r²SCAN run on CoPt4 in I4/m, No. 87 finished: interband ε2 (3 eV) = 15, interband ε2 (5 eV) = 5.3
r²SCAN run on BaMg6Ga4 in P-6m2 finished: interband ε2 (0.5 eV) = 74, interband ε2 (0.75 eV) = 53, interband ε2 (1 eV) = 47, interband ε2 (1.25 eV) = 38, interband ε2 (1.5 eV) = 33, interband ε2 (2 eV) = 37
r2SCAN+rVV10 run on AsBaGa in C2/m, No. 12 finished: interband ε2 (3 eV) = 14, interband ε2 (5 eV) = 8.7
r²SCAN run on Mn2NbPt in P4/mmm, No. 123 finished: interband ε2 (0.5 eV) = 19, interband ε2 (0.75 eV) = 21, interband ε2 (1 eV) = 29, interband ε2 (1.25 eV) = 37, interband ε2 (1.5 eV) = 37, interband ε2 (2 eV) = 29
r²SCAN run on CuMgNiZr in F-43m, No. 216 finished: interband ε2 (0.5 eV) = 82, interband ε2 (0.75 eV) = 36, interband ε2 (1 eV) = 20, interband ε2 (1.25 eV) = 13, interband ε2 (1.5 eV) = 11, interband ε2 (2 eV) = 16
r²SCAN run on AlHf2Ti in P4/mmm, No. 123 finished: interband ε2 (0.5 eV) = 75, interband ε2 (0.75 eV) = 62, interband ε2 (1 eV) = 52, interband ε2 (1.25 eV) = 38, interband ε2 (1.5 eV) = 30, interband ε2 (2 eV) = 26
r²SCAN run on Al3CoTi2 in P6_3/mmc, No. 194 finished: interband ε2 (3 eV) = 12, interband ε2 (5 eV) = 10
r²SCAN run on Cu3PtSn4Sr2 in P-4m2, No. 115 finished: interband ε2 (0.5 eV) = 58, interband ε2 (0.75 eV) = 49, interband ε2 (1 eV) = 23, interband ε2 (1.25 eV) = 29, interband ε2 (1.5 eV) = 17, interband ε2 (2 eV) = 9.5
r2SCAN+rVV10 run on Au4Bi2Sr3 in C2/m, No. 12 finished: interband ε2 (3 eV) = 8.4, interband ε2 (5 eV) = 6.3
r²SCAN run on Ga4Mg2Nb in I4/mmm, No. 139 finished: interband ε2 (3 eV) = 22, interband ε2 (5 eV) = 7.6
r²SCAN run on HfNi5 in F-43m, No. 216 finished: interband ε2 (0.5 eV) = 92, interband ε2 (0.75 eV) = 91, interband ε2 (1 eV) = 59, interband ε2 (1.25 eV) = 47, interband ε2 (1.5 eV) = 38, interband ε2 (2 eV) = 22
r²SCAN run on TiAl3-type Pd3Tl in I4/mmm, No. 139 finished: interband ε2 (0.5 eV) = 20, interband ε2 (0.75 eV) = 19, interband ε2 (1 eV) = 24, interband ε2 (1.25 eV) = 29, interband ε2 (1.5 eV) = 29, interband ε2 (2 eV) = 19
r²SCAN run on Ni2SiY in Pnma, No. 62 finished: interband ε2 (0.5 eV) = 43, interband ε2 (0.75 eV) = 37, interband ε2 (1 eV) = 31, interband ε2 (1.25 eV) = 35, interband ε2 (1.5 eV) = 31, interband ε2 (2 eV) = 22
r²SCAN run on Ga4YZr in I-4m2, No. 119 finished: interband ε2 (0.5 eV) = 74, interband ε2 (0.75 eV) = 22, interband ε2 (1 eV) = 14, interband ε2 (1.25 eV) = 15, interband ε2 (1.5 eV) = 19, interband ε2 (2 eV) = 19
r2SCAN+rVV10 run on TiTeSe in C2/m finished: interband ε2 (0.5 eV) = 14, interband ε2 (0.75 eV) = 25, interband ε2 (1 eV) = 27, interband ε2 (1.25 eV) = 22, interband ε2 (1.5 eV) = 18, interband ε2 (2 eV) = 7.6
r²SCAN run on Ba2O6RhSc in Fm-3m, No. 225 finished: interband ε2 (3 eV) = 1.1, interband ε2 (5 eV) = 4.2
r²SCAN run on As4Rh4Sr3 in I-43m, No. 217 finished: interband ε2 (3 eV) = 9.1, interband ε2 (5 eV) = 6.8
r²SCAN run on Ca2Rh3PtGe4 in P-4m2 finished: interband ε2 (0.5 eV) = 92, interband ε2 (0.75 eV) = 55, interband ε2 (1 eV) = 39, interband ε2 (1.25 eV) = 34, interband ε2 (1.5 eV) = 24, interband ε2 (2 eV) = 9.5
r²SCAN run on CGaHfNb in P-3m1, No. 164 finished: interband ε2 (3 eV) = 16, interband ε2 (5 eV) = 9.7
r2SCAN+rVV10 run on Sr4Zn3Sb8 in I-42m finished: interband ε2 (3 eV) = 10, interband ε2 (5 eV) = 8.5
r²SCAN run on Y2CoRu3 in R-3m finished: interband ε2 (3 eV) = 15, interband ε2 (5 eV) = 7.7
r²SCAN run on ScHfNiCu in F-43m finished: interband ε2 (3 eV) = 8.3, interband ε2 (5 eV) = 8.4
r²SCAN run on Ir3Mo2Zn in P4/mmm, No. 123 finished: interband ε2 (0.5 eV) = 50, interband ε2 (0.75 eV) = 38, interband ε2 (1 eV) = 41, interband ε2 (1.25 eV) = 33, interband ε2 (1.5 eV) = 34, interband ε2 (2 eV) = 36
r²SCAN run on Mg5TaPt6 in Cmmm finished: interband ε2 (3 eV) = 11, interband ε2 (5 eV) = 7.1
r²SCAN run on NbAu4 in I4/mmm finished: interband ε2 (0.5 eV) = 45, interband ε2 (0.75 eV) = 36, interband ε2 (1 eV) = 47, interband ε2 (1.25 eV) = 38, interband ε2 (1.5 eV) = 28, interband ε2 (2 eV) = 14
r²SCAN run on Au2CdCe in Fm-3m, No. 225 finished: interband ε2 (3 eV) = 9.3, interband ε2 (5 eV) = 5.7
r²SCAN run on Au3GaSn2 in I4/mmm, No. 139 finished: interband ε2 (0.5 eV) = 79, interband ε2 (0.75 eV) = 29, interband ε2 (1 eV) = 26, interband ε2 (1.25 eV) = 23, interband ε2 (1.5 eV) = 23, interband ε2 (2 eV) = 21
r2SCAN+rVV10 run on Y3Bi2Te in Immm finished: interband ε2 (0.5 eV) = 1.4, interband ε2 (0.75 eV) = 0.43, interband ε2 (1 eV) = 0.81, interband ε2 (1.25 eV) = 3.2, interband ε2 (1.5 eV) = 4.6, interband ε2 (2 eV) = 8.2
r²SCAN run on LaRhIrGa2 in I-4m2 finished: interband ε2 (3 eV) = 11, interband ε2 (5 eV) = 8.4
r²SCAN run on AuNb4Ta in P2/m, No. 10 finished: interband ε2 (3 eV) = 18, interband ε2 (5 eV) = 13
r²SCAN run on FHgIn in P4/nmm, No. 129 finished: interband ε2 (3 eV) = 15, interband ε2 (5 eV) = 3.0
r2SCAN+rVV10 run on LiPb2SbSe4 in Imma, No. 74 finished: interband ε2 (0.5 eV) = 4.1, interband ε2 (0.75 eV) = 6.5, interband ε2 (1 eV) = 10, interband ε2 (1.25 eV) = 15, interband ε2 (1.5 eV) = 18, interband ε2 (2 eV) = 27